First-principles data

Li2PtH2 [Immm]
functional: DFT (r2SCAN)
remark: metallic, and in good metals electrons carry most of the heat
Pugh's ratio B/G: 1.61
vl: 3.60 km s⁻¹
transverse speed of sound: 2.10 km s⁻¹
average sound speed v_avg: 2.33 km s⁻¹
Debye temperature: 323 K
minimum lattice thermal conductivity: 0.94 W/m-K

KGd(CO3)2 [C2/c]
functional: DFT (r2SCAN)
Pugh's ratio B/G: 2.27
vl: 4.78 km s⁻¹
transverse speed of sound: 2.52 km s⁻¹
average sound speed v_avg: 2.82 km s⁻¹
Debye temperature: 354 K
minimum lattice thermal conductivity: 0.97 W/m-K

CuPd3F9 [Cc]
functional: DFT (r2SCAN)
Pugh's ratio B/G: 1.93
vl: 3.21 km s⁻¹
transverse speed of sound: 1.78 km s⁻¹
average sound speed v_avg: 1.98 km s⁻¹
Debye temperature: 240 K
minimum lattice thermal conductivity: 0.63 W/m-K

RbDy(SO4)2 (rubidium dysprosium sulfate) [Pnna]
functional: DFT (r2SCAN)
Pugh's ratio B/G: 1.68
vl: 4.01 km s⁻¹
transverse speed of sound: 2.31 km s⁻¹
average sound speed v_avg: 2.57 km s⁻¹
Debye temperature: 319 K
minimum lattice thermal conductivity: 0.84 W/m-K

Ba4As2Te [I41/amd]
functional: r2SCAN+rVV10
Pugh's ratio B/G: 2.49
vl: 2.77 km s⁻¹
transverse speed of sound: 1.41 km s⁻¹
average sound speed v_avg: 1.58 km s⁻¹
Debye temperature: 135 K
minimum lattice thermal conductivity: 0.25 W/m-K

MgVSiO5 [P1]
functional: r2SCAN+U
Pugh's ratio B/G: 1.78
vl: 7.85 km s⁻¹
transverse speed of sound: 4.45 km s⁻¹
average sound speed v_avg: 4.95 km s⁻¹
Debye temperature: 677 K
minimum lattice thermal conductivity: 2.0 W/m-K

Ca8AgSn2 [C2/m]
functional: DFT (r2SCAN)
remark: metallic, and in good metals electrons carry most of the heat
Pugh's ratio B/G: 1.77
vl: 3.91 km s⁻¹
transverse speed of sound: 2.22 km s⁻¹
average sound speed v_avg: 2.47 km s⁻¹
Debye temperature: 230 K
minimum lattice thermal conductivity: 0.46 W/m-K

HfRh3B [Pm-3m]
functional: DFT (r2SCAN)
remark: metallic, and in good metals electrons carry most of the heat
Pugh's ratio B/G: 2.19
vl: 5.70 km s⁻¹
transverse speed of sound: 3.04 km s⁻¹
average sound speed v_avg: 3.40 km s⁻¹
Debye temperature: 422 K
minimum lattice thermal conductivity: 1.1 W/m-K

La3Ir4Al7 [C2/m]
functional: DFT (r2SCAN)
remark: metallic, and in good metals electrons carry most of the heat
Pugh's ratio B/G: 3.05
vl: 4.34 km s⁻¹
transverse speed of sound: 2.08 km s⁻¹
average sound speed v_avg: 2.33 km s⁻¹
Debye temperature: 259 K
minimum lattice thermal conductivity: 0.66 W/m-K

FeNiGa2 [P4/mmm]
functional: DFT (r2SCAN)
remark: metallic, and in good metals electrons carry most of the heat
Pugh's ratio B/G: 2.24
vl: 5.28 km s⁻¹
transverse speed of sound: 2.79 km s⁻¹
average sound speed v_avg: 3.12 km s⁻¹
Debye temperature: 403 K
minimum lattice thermal conductivity: 1.1 W/m-K

RhPt6Ag [P4/mmm]
functional: DFT (r2SCAN)
remark: metallic, and in good metals electrons carry most of the heat
Pugh's ratio B/G: 3.02
vl: 4.27 km s⁻¹
transverse speed of sound: 2.05 km s⁻¹
average sound speed v_avg: 2.30 km s⁻¹
Debye temperature: 276 K
minimum lattice thermal conductivity: 0.75 W/m-K

Rb3Co(CN)6 (rubidium hexacyanocobaltate(III)) [P2_1/c]
functional: DFT (r2SCAN)
Pugh's ratio B/G: 3.05
vl: 3.26 km s⁻¹
transverse speed of sound: 1.56 km s⁻¹
average sound speed v_avg: 1.75 km s⁻¹
Debye temperature: 193 K
minimum lattice thermal conductivity: 0.48 W/m-K